Simulation summary

According to r2SCAN+rVV10, tetragonal NaLiCl2 [P4/mmm, #123] has a wavenumber of the softest optical phonon of 76 cm⁻¹, a lowest polar phonon frequency of 76 cm⁻¹ and a negative-permittivity bandwidth in the 30–330 cm⁻¹ range of 162 cm⁻¹.

According to r2SCAN+rVV10, rhombohedral NaInTe2 [R-3m, #166] has a wavenumber of the softest optical phonon of 61 cm⁻¹ and a frequency of the highest optical mode at the Γ point (LO–TO splitting included) of 187 cm⁻¹.

At the r2SCAN+rVV10 level, monoclinic yttrium metaborate [C2/c, #15] shows a wavenumber of the softest optical phonon of 109 cm⁻¹, a frequency of the highest optical mode at the Γ point (LO–TO splitting included) of 1588 cm⁻¹, a total bandwidth of hyperbolic dispersion of 785 cm⁻¹ and a lowest polar phonon frequency of 166 cm⁻¹.

According to r2SCAN+rVV10, monoclinic RbTlSb2Te4 [C2, #5] has a wavenumber of the softest optical phonon of 11 cm⁻¹ and a frequency of the highest optical mode at the Γ point (LO–TO splitting included) of 170 cm⁻¹.

According to DFT-r2SCAN, orthorhombic LiRhAs [Pnma, #62] has a wavenumber of the softest optical phonon of 72 cm⁻¹, a frequency of the highest optical mode at q = 0 neglecting LO–TO splitting of 350 cm⁻¹ and a root-mean-square vibrational frequency of 223 cm⁻¹.

According to r2SCAN+rVV10, LaBrCl2 [P21/m] has a wavenumber of the softest optical phonon of 80 cm⁻¹ and a highest vibrational frequency of 256 cm⁻¹.

According to r2SCAN+rVV10, rhombohedral strontium nitride fluoride [R-3m, #166] has a wavenumber of the softest optical phonon of 111 cm⁻¹, a frequency of the highest optical mode at the Γ point (LO–TO splitting included) of 486 cm⁻¹ and a total bandwidth of hyperbolic dispersion of 292 cm⁻¹.

According to DFT-r2SCAN, cubic Ni3RhH4 [Pm-3m, #221] has a wavenumber of the softest optical phonon of 100 cm⁻¹, a frequency of the highest optical mode at q = 0 neglecting LO–TO splitting of 769 cm⁻¹ and a H Einstein frequency (other atoms held fixed) of 554 cm⁻¹.